{"formula": "SnS-type SiGeSeTe monolayer in which Si and Se sit on the upper side and Ge and Te on the lower side", "case": "in a form that is relaxed from a start with the two planes slid opposite ways, and the metals close together between the chalcogens, on the polar form's lattice", "xc": "r2SCAN", "remark": "not checked against measurements; the gap closes away from the polar form, so it's sensitive to the k-mesh", "relative energy (polar phase set to zero) [meV per 4-atom cell]": -267.07}